Simulation summary

r2SCAN+rVV10 run on tetragonal TaWN in P4/nmm finished: formation energy = -0.88 eV/atom
r2SCAN+rVV10 run on Cs2SnTe4 in C2/c finished: formation energy = -0.73 eV/atom
PBEsol run on monoclinic Pt4BeGe2Si in P21 finished: formation energy = -0.61 eV/atom
r2SCAN run on monoclinic hafnium carbodiimide (Hf(CN2)2) in C2/c finished: formation energy = -0.62 eV/atom
r2SCAN+rVV10 run on tetragonal CsNa2Th4Mg6P6N4F in I4/mmm finished: formation energy = -1.43 eV/atom
r2SCAN run on ScInZr2N2 in P63/mmc finished: formation energy = -1.51 eV/atom
r2SCAN run on V4C3S2 in P-3m1 finished: formation energy = -0.70 eV/atom
r2SCAN run on monoclinic K2Zn2ZrS5 in C2/m finished: formation energy = -1.40 eV/atom
r2SCAN+U run on orthorhombic chromium vanadate (CrVO4) in Imma finished: formation energy = -2.33 eV/atom
r2SCAN run on orthorhombic FeAl2SiN4 in Pmn21 finished: formation energy = -1.16 eV/atom
r2SCAN run on orthorhombic MgZn2O3 in Immm finished: formation energy = -2.02 eV/atom
r2SCAN run on monoclinic Na2MnPt9Si5 in C2 finished: formation energy = -0.67 eV/atom
r2SCAN+rVV10 run on tetragonal BiNi5S4 in P4/mmm finished: formation energy = -0.36 eV/atom
r2SCAN run on tetragonal ordered Ba0.5Sr0.5LaMgAsO6 in P42/nnm finished: formation energy = -2.80 eV/atom
OFR2 run on tetragonal MnAuHg in I4mm finished: formation energy = 0.04 eV/atom
r2SCAN run on rhombohedral CaAl3 in R-3m finished: formation energy = -0.26 eV/atom